compound	symmetry	system	functional	result
CaCu2Ga3	P6/mmm	-	DFT (r2SCAN)	shear modulus 57 GPa; Young's modulus 140 GPa
cubic Laves phase Ir$_2$La	-	(111) facet	RPA, on RPBE's structures	adsorption energy of CO in the RPA -2.41 eV
Zr$_2$BN	R-3m, no. 166	-	DFT (r2SCAN)	shear modulus 129 GPa; Young's modulus 321 GPa
Sb2N5F11	C2/c	-	r2SCAN+rVV10	energy of formation -1.56 eV/atom
Bi16Zr7GeO40	Cm	-	r2SCANh	calculated band gap 2.55 eV
Mn5Si3-type Y$_5$Si$_3$	-	(10-12) facet	r2SCAN+rVV10	surface energy 1.34 J/m2
Ge$_2$SiO$_6$	Ibam, no. 72	-	hybrid DFT (HSE06)	calculated least direct gap 5.94 eV
Li4OCl2	I4/mmm	neutral Li vacancy	DFT (r2SCAN)	change of the net moment by a vacancy 1 μB